DFT results

We ran DD-r2SCANH with spin-orbit coupling on Pb2CrO5 (C2/m) and found that its excess of the least direct gap over the band gap by DD-r2SCANH is 0.35 eV.

When La3Mg4Si4 (#71) is calculated with r²SCAN, the ratio of the second-greatest to the greatest of the three principal plasma energies is 0.95, the share of sunlight that a flat surface absorbs is 49 %, the transmittance of daylight through a film 10 nm thick is 22 %, the plasmonic quality −ε1/ε2 at 633 nm is 0.00, the reflectance at 633 nm is 47 % and the contrast of the reflectance between polarisations at 633 nm is 5 points.